At the r²SCAN+rVV10 with HSE06 band edges level, SiO2 (101) (P41212)/rhombohedral YOF (0001) shows a VBM of SiO2 relative to YOF of -1.78 eV and a CBM of SiO2 relative to YOF of -0.880 eV.
According to r²SCAN+rVV10 with HSE06 band edges, I-42m NiSi3P4(102) on R-3c Al2O3(01-12) has a VBM of NiSi3P4 relative to Al2O3 of 4.43 eV and a CBM of NiSi3P4 relative to Al2O3 of -2.85 eV.
According to a dielectric-dependent hybrid + spin-orbit coupling, the Ca0.5Pb0.5ZrO3/SrSnO3 heterojunction grown on LaScO3(001) has a VBM of Ca0.5Pb0.5ZrO3 relative to SrSnO3 of 1.64 eV, a computed energy gap of Ca0.5Pb0.5ZrO3 of 4.33 eV and a computed energy gap of SrSnO3 of 4.25 eV.
According to r²SCAN+rVV10, a magnesium germanium diarsenide(001) slab (I-42d, No. 122) has a surface energy σ of 0.93 J/m².
At the r²SCAN+rVV10 with HSE06 band edges level, cubic Mg3NF3 (100)/cubic InAs (110) shows a VBM of Mg3NF3 relative to InAs of -2.34 eV and a CBM of Mg3NF3 relative to InAs of 2.86 eV.
At the r²SCAN+rVV10 level, GaSe (0001) (P63/mmc) with a tetragonal CaHCl (001) overlayer shows a work of interfacial separation of 0.181 J/m², a minimum interfacial distance of 3.51 Å and a dipole-induced potential shift at the interface of -0.142 eV.
At the r²SCAN+rVV10 level, C2/m CuAl(11-2) on P63/mmc Ru(10-11), fit 2 shows a work of interfacial separation of 4.76 J/m², a minimum interfacial distance of 2.44 Å and a contact potential difference (CPD) of -0.586 eV.
At the r²SCAN+rVV10 with HSE06 band edges level, hexagonal InGaO3 (0001)/high-temperature BaSiO3 (001) shows a VBM of InGaO3 relative to BaSiO3 of -0.130 eV and a CBM of InGaO3 relative to BaSiO3 of -3.29 eV.
At the G0W0 with spin-orbit coupling level, benitoite-type BaO9Si3Sn shows a computed energy gap of 7.14 eV.
At the r²SCAN with HSE06 band edges level, CoAl on top of BP (110) (remark: this method failed a lab check: a barrier's change between two contacts on one III–V crystal; this method failed a lab check: a barrier's change between two nitrides or other such compounds on Si or Ge) shows a Schottky barrier Φn of 1.39 eV and a Schottky barrier Φp of 0.558 eV.
At the r²SCAN+rVV10 level, the 2D heterostructure CdBr2/InSe shows an E_bind of 10.1 meV/Å^2, an interlayer distance of 3.52 Å and an interface dipole (ID) of -0.0443 eV.
According to HSE06 + spin-orbit coupling, the AlP/AlAs heterojunction grown on GaAs0.875P0.125(110) has a CBM of AlAs relative to AlP of 0.260 eV, a VBM of AlP relative to AlAs of -0.418 eV, a computed energy gap of AlP of 2.07 eV and a computed energy gap of AlAs of 1.91 eV.